First-principles data

the study of doping limits (r2SCAN+rVV10, against HSE06's band edges) gives InS3Sc in Cmc21 an n-type Fermi-level limit below EC of 0.19 eV and a p-type dopability limit above the valence band edge of 0.47 eV. r2SCAN+rVV10 predicts that a (010)-oriented Ag2HgSeSiTe3 surface in Cm has a surface energy σ of 0.44 J m-2. r2SCAN gives Al2CaCu4 in I4/mmm a shear modulus μ of 50 GPa and an E of 130 GPa. HSE06 predicts that rocksalt-derived Mg2N3Nb in C2/m has a calculated bandgap energy of 1.77 eV.